transition-state theory on optB88-vdW//r2SCAN+rVV10 (no better than guessing on published processes) run on bare Cu(111) versus methylated amorphous SiO2 (a model of SiOCH), with 2.8 Si-CH3 and 1.4 OH per nm², initial uptake of bis(cyclopentadienyl)ruthenium after the inhibitor aniline (100 Pa; a layer with a one-molecule gap in each cell wherever it stays), precursor at 10 Pa (remark: r2SCAN+rVV10 missed its lab check on sticking probabilities; first steps on ideal surfaces, not a film's selectivity; one patch of a glass that a learned potential made; the slab may have a lower form; this approach missed its lab check on selectivity; uptake on Cu(111) is rough; uptake on SiOCH is rough) finished: log10(R_Cu(111)/R_SiOCH) for uptake at 150 °C = 11.2, log10(R_Cu(111)/R_SiOCH) for uptake at 250 °C = 8.3, log10(R_Cu(111)/R_SiOCH) for uptake at 350 °C = 6.5